According to DFT (PBEsol), Mn₂CdSi (110) in P4/mmm, No. 123 (slab thickness = 5.8 Å) has a mean distance to the nearest neighbour of 2.506 Å, a distance between the film's outermost nuclei of 4.212 Å and a shortest distance between two atoms of 2.361 Å.

According to DFT-LDA, NiCuAl2 in P4/mmm has a density of states within about 0.4 eV of the Fermi level of 0.231 states/eV per atom.

According to DFT (PBE), Al₃InAs₄ in P4̄3m, No. 215 has a transverse speed of sound in a polycrystal of 2.929 km/s and an elastic Debye temperature of 332.0 K.

At the PET-MAD-S 1.6 (machine-learned potential) level, a neutral C monovacancy (VC) in ZrNbC₂ in R3̄m, No. 166 (relative to the pure elements, supercell of 28 atoms) shows a defect formation energy of 0.84 eV.

According to PW91, Mg3CdSnSiO8 in R3m (remark: doubtful: it includes the strain energy of another functional's geometry) has an energy of formation of -2.20 eV/atom.

According to DFT (PBEsol), SnSiO4 in Cmmm has a lattice constant a of 6.271 Å, a lattice constant b of 6.433 Å and a lattice constant c of 2.953 Å.

At the DFT (PBEsol) level, InGaAlSbAs₂ in C2, No. 5 (remark: doubtful: the gap is so narrow that the bands may be inverted) shows a hole mass (harmonic mean over directions) of 0.056 m_e.

According to optB88-vdW, a nanosheet of ZrSnSe₄ in P2/m, No. 10 (2 ML) has a density of states within about 0.2 eV of the Fermi level of 0.229 states/eV per atom.

According to GFN1-xTB (tight binding), In₂GaAl₃P₆ in P31m, No. 157 has a volume of 23.0 Å³/atom.

According to DFT-LDA, a nanosheet of WMo₂S₄Se₂ in Cm, No. 8 (1-layer) has an electron affinity of 4.16 eV.

At the DFT (PBE) level, a (100)-oriented slab of moly disilicide (approx. thickness 8 Å, Nb instead of the outermost Mo) shows a density of states within about 0.2 eV of the Fermi level of 0.625 states/eV per atom and a largest spin moment on one atom of 0.001 μB.

According to DFT (PBEsol), Cd₁₂S₁₀TeSe in P1, No. 1 has a volume of 25.8 Å³/atom.